{"compound": "(10-10)-oriented C14 YOs2 surface", "system": "terminated by Y2Os over 2 Os", "method": "r2SCAN", "work function φ [eV]": 3.12}
{"compound": "ErPO4", "space_group": "I41/amd", "system": "Ca on Er's site", "method": "r2SCAN with HSE06 band edges", "remark": "further charges may be stable; 4f levels left out", "E(0/-) - E_VBM [eV]": 1.20, "E_CBM - E(0/-) [eV]": 6.88}